Simulation summary

With HSE06, we obtain for Cu$_{2}$HgSiSe$_{4}$ in No. 31 a calculated least direct gap of 1.08 eV, a density of 6.11 g/cm³ and an energy above competing phases of -24 meV/atom. Experimentally, Cu2HgSiSe4 (Pmn21) has a density of 6.248 g/cm³ (wurtz-stannite, 300 K, X-ray).

With HSE06+D3, we obtain for Ca$_{2}$Ga$_{2}$SeS$_{4}$ in No. 164 a calculated least direct gap of 1.17 eV, a calculated band gap with spin-orbit coupling of 1.05 eV, a density of 3.52 g/cm³ and an energy above competing phases of 119 meV/atom.

With HSE06, we obtain for Ca$_{2}$Pb$_{3}$O$_{8}$ in No. 12 a calculated least direct gap of 2.64 eV.

With HSE06, we obtain for Mg$_{2}$ZnSe$_{2}$S in No. 36 a calculated least direct gap of 3.50 eV, a density of 3.50 g/cm³ and an energy above competing phases of 26 meV/atom.